Within r2SCAN+rVV10 on rev-vdW-DF2 geometries, an ordered monolayer of the carboxylic acid C12H24O3 (R-COOH → RCOO* + ½ H2, R = 11-hydroxyundecyl) on clean molybdenum (110) surface (4.77 molecules/nm², 1 per cell) (remark: this kind of calculation missed its lab check; such changes were mostly too negative; a carboxylate has bent over, and binds through its carbon too) is found to have a Φ_coated − Φ_uncoated of -0.77 eV. Within PBE0-D3(BJ) on r2SCAN+rVV10 geometries, one NH3 molecule in organosilicate glass (SiCOH) with CH3/Si = 1/3 (Si30C10O55H30 model) (at the limiting aperture of a single model cell, centered 1.92 Å from the closest atom of the undeformed glass, with a nearest contact of 2.20 Å from diffusant N to network H) (remark: not checked against measurements; the glass is a bond-switching model) is found to have a permeation activation energy EP (maximum along the most favorable pathway through the glass, measured from the free gas) of -0.08 eV and a migration energy Em (deepest site to the peak of the lowest-barrier path across the glass) of 0.27 eV. the gas-phase reaction In(hmds)3 → In(hmds)2 + hmds (hmds: bis(trimethylsilyl)amido) was studied in a collision-limit estimate on r2SCAN-D4//PBE0-D3(BJ) (remark: not checked against measurements), where its log10 of the upper limit to the high-pressure-limit rate constant (s⁻¹) at 200 °C equals -10.8, its log10 of the upper limit to the high-pressure-limit rate constant (s⁻¹) at 300 °C equals -4.8 and its log10 of the upper limit to the high-pressure-limit rate constant (s⁻¹) at 400 °C equals -0.5. Au(i) in wurtzite gallium nitride (No. 186) (minimum-energy configuration at every charge state) was studied in HSE06 (remark: not checked against measurements), where its relaxation volume in charge state +1 with the Fermi level at the valence band maximum equals 23.2 Å^3, its V_rel (q = +1, EF = CBM) equals 29.3 Å^3, its dE_f/dε_∥ ((001) biaxial strain, tension positive, charge state +1, EF = E_VBM) equals -396 meV/%, its lowest slope of formation energy vs. tensile strain among defect orientations, uniaxial stress along [100], charge +1, Fermi level at the valence band maximum equals -163 meV/% and its max. dE_f/dε over orientations (uniaxial stress ∥ [100], tensile ε > 0, q = +1, EF = E_VBM) equals -78 meV/%. Within r2SCAN, an O atom (bonded to 1 In, 1 Ga and 2 Zn at 1.96 to 2.17 Å) in amorphous mixed oxide of indium, gallium and zinc in the atomic proportions 4:2:3 (non-defective cell, melt-quench realization 2) (remark: such values missed their lab check; a learned potential made the glass) is found to have an oxygen-17 quadrupolar coupling C_Q of 2.27 MHz and an EFG asymmetry parameter η of 0.25. Within HSE06 on r2SCAN geometries, an O atom (bonded to 1 In, 1 Ga and 2 Zn at 1.94 to 2.18 Å) in non-crystalline InGaZnO4 formed by cooling at 3 kelvin per picosecond (non-defective cell, melt-quench realization 4) (remark: such values missed their lab check; a learned potential made the glass) is found to have an oxygen-17 quadrupolar coupling C_Q of 3.38 MHz. the gas-phase reaction Ni(tmeda)Cl2 → Ni(CH3N(CH2)CH2CH2N(CH3)CH3)Cl + HCl (tmeda: tetramethylethylenediamine) was studied in PBE0-D3(BJ) (remark: not checked against measurements; a ground state's spin is unsure), where its ΔrH(298 K) equals 238.4 kJ/mol and its entropy change of the reaction at 298 K and 1 bar equals 152 J/(mol K). Within PBEsol, Al_6 cluster on graphene (lowest-energy structure found, unreacted with the surface) (remark: the same calculation in r2SCAN+rVV10 missed its lab check; a larger cell may hold a lower, longer shape) is found to have an energy cost of splitting off one atom as an isolated adatom of 1.82 eV. Within r2SCAN+rVV10, the reaction [C2F3O2]* + Mo(CO)6 → [C2F3O2]Mo(CO)5* + CO at a full inhibitor layer of CF3COOH (bound by CF3COOH + OH* → C2O2F3* + H2O; 3.6 per nm²), less one molecule per cell, on amorphous Al2O3 with 7.2 OH per nm² (1.11 nm² cell) (remark: one patch of a glass that a learned potential made; the slab has a lower form) is found to have a partial charge of the reacting O atom at the transition state from Bader analysis of -1.23 e, a partial charge of the reacting Mo atom at the transition state from Bader analysis of 1.41 e and a partial charge of the reacting C atom at the transition state from Bader analysis of 1.18 e. The reaction InCH3(g) + H* → InH(CH3)* (insertion in a surface bond) at a surface P atom on H-terminated In0.5Ga0.5P(001)-(2×2) (one H per dimer, 1.28 nm² cell) was studied in transition-state theory on rev-vdW-DF2//r2SCAN+rVV10 (remark: not checked against measurements; one random arrangement of the alloy), where its log rate (base 10, s⁻¹ per free site) with the gas at 1 Torr as the initial state, at 400 °C equals 2.2, its log rate (base 10, s⁻¹ per free site) with the gas at 1 Torr as the initial state, at 550 °C equals 2.3, its log rate (base 10, s⁻¹ per free site) with the gas at 1 Torr as the initial state, at 700 °C equals 2.4, its log10(k/s⁻¹) from the adsorbed state at 400 °C equals 7.5, its log10(k/s⁻¹) from the adsorbed state at 550 °C equals 8.4 and its log10(k/s⁻¹) from the adsorbed state at 700 °C equals 9.0. Within B2GP-PLYP-D3(BJ)//ωB97X-D3(BJ), the gas-phase dissociative electron attachment e⁻ + MoBr(CO)4 → Mo(CO)4 + Br⁻ (remark: not checked against measurements) is found to have a 0 K thermochemical threshold energy of -0.75 eV. non-polar orthorhombic (Pbcn) HfO2 with In on 12.5% of the cation sites and Ta on 12.5% of the cation sites (stress-free, one quasi-random Hf24In4Ta4O64 cell) was studied in r2SCAN+rVV10, where its volume per cation equals 36.35 Å^3. HfNi2Si2 (No. 139) was studied in r2SCAN, where its unit-cell edge length a equals 3.7226 Å and its c-axis length equals 9.6269 Å. Y(In) in ZB indium arsenide (charge-neutral) was studied in HSE06 (partly with r2SCAN force constants) + T-matrix and Boltzmann transport (remark: the same calculation in r2SCAN missed its lab check), where its κph (T = 300 K, n_def = 1 × 10¹⁷ cm⁻³) equals 27.2 W/m-K, its lattice thermal conductivity (LTC) with 1 × 10^18 defects/cm^3 at T = 300 K equals 26.8 W/m-K, its lattice thermal conductivity at 300 K for a defect concentration of 1 × 10¹⁹ cm⁻³ equals 23.8 W/m-K, its phononic thermal conductivity at 300 K with 1 × 10²⁰ defects per cubic centimeter equals 15.1 W/m-K and its lattice part of the thermal conductivity at 300 K with 1 × 10²¹ defects per cm³ equals 7.41 W/m-K. Within PBEsol (partly with r2SCAN force constants) + T-matrix and Boltzmann transport, H(i) in zinc-blende silicon carbide (defects of charge -1, ignoring scattering from mobile carriers) (remark: the same calculation in r2SCAN missed its lab check on dopants that give free carriers; the defect's scattering is probably a little low; may not be converged in the phonon mesh) is found to have a κph (T = 300 K, n_def = 1 × 10¹⁷ cm⁻³) of 482 W/m-K, a lattice thermal conductivity (LTC) with 1 × 10^18 defects/cm^3 at T = 300 K of 478 W/m-K, a lattice thermal conductivity at 300 K for a defect concentration of 1 × 10¹⁹ cm⁻³ of 446 W/m-K, a phononic thermal conductivity at 300 K with 1 × 10²⁰ defects per cubic centimeter of 323 W/m-K and a lattice part of the thermal conductivity at 300 K with 1 × 10²¹ defects per cm³ of 168 W/m-K. Within rev-vdW-DF2, solid Si3O3Cl6 (SMILES Cl[Si]1(Cl)O[Si](Cl)(Cl)O[Si](Cl)(Cl)O1) (molecular solid crystallizing in P-1, primitive cell containing 2 formula units) (remark: this method missed its lab check on differences between like compounds; melting and decomposition are ignored; this functional's sublimation energies depend on the pseudopotentials) is found to have a log₁₀(P_sat/Pa) at -25 °C of -1.1, a log₁₀(P_sat/Pa) at 25 °C of 1.7, a log₁₀(P_sat/Pa) at 75 °C of 3.7 and a sublimation temperature T_sub at a vapour pressure of 1 mmHg of 308 K. Within B3LYP-D4/C-PCM, the first intermediate in the aqueous cleavage of the Si-Si bond of SiH2(SiH3)-SiH3 (a cluster model of silicon) by OH⁻ (3 further explicit waters, etchant at 1 mol/L, associative path; at this point: adduct) is found to have a Si–Si distance to the leaving group of 2.349 Å, a length of the new Si-O bond of 1.909 Å and an angle between the newly bound group and the leaving group at the reaction center of 95 deg. gaseous IrOI (name: iodooxoiridium) was studied in B2GP-PLYP-D3(BJ)//ωB97X-D3(BJ) (remark: not checked against measurements; a ground state's spin is unsure; spin-contaminated; probably a little low, as the bonds to iodine come out too short), where its electron affinity at the fixed neutral geometry equals 2.42 eV and its vertical detachment energy (VDE) of the anion equals 2.65 eV. Within scalar-relativistic CCSD(T), a single gas-phase pair of neutral O and Hg atoms (lowest electronic state found, relative to the separated-atom limit) (remark: not checked against measurements) is found to have an energy relative to the separated atoms at R = 1.8 Å of 0.130 eV and an energy relative to the separated atoms at R = 2 Å of -0.016 eV. Within B2GP-PLYP-D3(BJ)//ωB97X-D3(BJ), the gas-phase electron–InH(OH)2 collision process yielding the In(OH)2⁺ fragment ion, a neutral H atom and 2 free electrons (remark: not checked against measurements) is found to have a 0 K thermochemical threshold energy of 10.51 eV. wurtzite Al0.75Sc0.25N co-doped with Ca (2.08% of cation sites) and Si (2.08% of cation sites) (fully relaxed, single Al34Sc12SiCaN48 SQS, single domain) was studied in r2SCAN (remark: not checked against measurements), where its e33 equals 2.08 C/m2, its e31 equals -0.66 C/m2, its e15 equals -0.29 C/m2 and its effective thin-film piezoelectric coefficient e31,f equals -1.68 C/m2. Within RPBE//rev-vdW-DF2, SiI3OCH(CH3)2 adsorbed on Si-terminated C54-TiSi2(111) (remark: the same calculation in rev-vdW-DF2 missed its lab check) is found to have an adsorbate binding energy (negative = attractive) of 0.42 eV and a ΔEf (references: CH4(g), H2O(g), SiH4(g), HI(g), H2(g)) of 0.59 eV. Within transition-state theory on optB88-vdW//r2SCAN+rVV10, MoOCl4 adsorbed on a full inhibitor layer of ethanol (bound by EtOH → C2H5O* + ½ H2; 6.7 per nm²) on pristine W(110) (cell footprint 1.48 nm², gas pressure set to 10 Pa) (remark: not checked against measurements; each molecule is taken to wait as the bound ion; the adsorbed precursor is ionized, so this holds only at about one per cell; with estimated vibrations) is found to have a log10(equilibrium coverage) of the molecularly adsorbed species at 400 °C, as a fraction of sites and with reactions neglected of 0.0. Within BEEF-vdW on rescaled rev-vdW-DF2 geometries, O substituting for one Pd atom in the first layer of the Pd(111) surface (off-site relaxation of O) (remark: the same calculation in rev-vdW-DF2 missed its lab check on pure metals; metastable, as the impurity lies lower away from the site) is found to have a substitution energy ΔE_sub (O reservoir: H2O gas minus H2, Pd reservoir: solid Pd) of 2.22 eV and a ΔE_seg (this site minus the equivalent site at 4.5 Å depth) of -1.09 eV.